Computed values

Mg2Ni3P [P63/mmc]; PET-MAD-S 1.6 (machine-learned potential); volume per atom 13 Å³/atom
delafossite YCuO2 [R-3m], Rh-on-Cu substitution (RhCu), 14.3% Rh-doped; GAM (remark: doubtful: differences from other cells or methods may come from unequal k-meshes, smearings or other settings); largest local magnetic moment (spin contribution) 1.613 μ_B
ζ-Nb2O5, Fe-on-Nb substitution (FeNb), substituted fraction x = 1/8; HSE06; calculated widest band gap in the vicinity of the Fermi level 2.225 eV; calculated E_gap (HOMO-LUMO) 2.225 eV; M_tot per cell 3 μ_B; largest local magnetic moment (spin contribution) 2.143 μ_B [experimental value: undoped Nb2O5 (phase not stated): band gap 3.48 eV]
Mg2Sc3Pd4, (0001) film, around 9 Å in thickness, indices relative to the ordered structure's axes, outermost Sc exchanged for Y; HSEsol; electron work function 2.6 eV
ordered KHgAs0.5Sb0.5 (11-20) [P3m1], 7.0 Å thin film; HSE06; calculated direct band gap 0.851 eV
GaBPAs [R3m], Si substituting for Ga, under -1.2% of biaxial strain in the (0001) plane (on the ordered crystal's own axes), 1 in 7; PET-MAD-S 1.6 (machine-learned potential); substitution energy 0.2 eV
ordered Ta0.25Nb0.75AsSe [C2]; r²SCAN+SOC; E_form -0.7 eV/atom
thortveitite (Sc2Si2O7) [C2/m]; M05; calculated widest band gap in the vicinity of the Fermi level 7.256 eV; calculated E_gap (HOMO-LUMO) 7.256 eV
TaMnRh6 [P4/mmm]; r²SCAN+rVV10; net magnetization 0.5 μB/atom
Hf3Se (110) [Cmcm], 10.1 Å thin film; AM05; electron work function 3.1 eV
Al, (0001) film, about 14 Å thick, with Ti for the outermost Al; r²SCAN; near-Fermi-level density of states (DOS, window half-width ≈ 0.2 eV) 0.731 states/eV per atom; spin polarization near the Fermi level 5.89 %; largest local magnetic moment (spin contribution) 1.047 μ_B
Yb2Co3NiSi4 [C222]; r²SCAN; near-Fermi-level density of states (DOS, window half-width ≈ 0.4 eV) 0.510 states/eV per atom; mixing energy relative to YbNi2Si2 and YbCo2Si2 in the I4/mmm structure 8.784 meV atom⁻¹
La3Mn2N5 [Immm], (010) surface, 7.5 Å film; HSE06 (remark: not the ground state; doubtful: it includes the strain energy of another functional's geometry); specific surface energy 1.1 J m⁻²
stannite Cu2CdGeS4 (100), 13.6 Å thin film; HSE06; VBM depth below vacuum 6.5 eV
monoclinic ZnMoO4, Mn-on-Mo substitution (MnMo), substituted fraction x = 1/4; r²SCAN; M_tot per cell 1 μ_B; largest local magnetic moment (spin contribution) 1.148 μ_B
FeCo2Al3 (110) [P4/mmm], 8.0 Å thin film; EAM (force field); specific surface energy 1.2 J m⁻²